1. boron replacing silicon at the interface of C54 TiSi<sub>2</sub>(311) on Si(111), areal density 1.3 × 10¹⁴ cm⁻²: DFT (r2SCAN) (remark: another sort of site lies lower; a nearly equal site gives another shift; the contact is strongly strained; a lone dopant may differ; an idealized interface; this method failed its lab check) energy on the substitutional site in the interior of Si relative to the main interface site 0.74 eV, energy at the substitutional site in the sixth Si atomic layer relative to the main interface site 0.54 eV, energy difference ΔE (substitutional site in the 3rd Si atomic plane minus main interfacial site) 0.12 eV, site energy when replacing a host atom in the second silicon atomic layer, with the main interface site taken as zero 0.05 eV, energy with respect to the main interfacial site when replacing Si in the first atomic layer of silicon 0.00 eV, segregation-profile energy at the Si site in the bulk-like region of C54-TiSi<sub>2</sub>, zero at the main interface site 1.63 eV
2. Ga_Si at the 7-fold CoSi<sub>2</sub>/Si(001) interface, areal density 1.69 × 10¹⁴ cm⁻²: hybrid DFT (HSE06) (remark: another sort of site lies lower; a nearly equal site gives another shift; the contact is strongly strained; an idealized interface; the same calculation in r2SCAN failed its lab check) energy on the substitutional site in the interior of Si relative to the main interface site 0.71 eV, energy difference ΔE (substitutional site in the 3rd Si atomic plane minus main interfacial site) 0.16 eV, site energy when replacing a host atom in the second silicon atomic layer, with the main interface site taken as zero 0.00 eV, interfacial interstitial energy relative to the main interface site -0.69 eV, energy at the Si site in bulk CoSi<sub>2</sub> relative to the main interface site 0.36 eV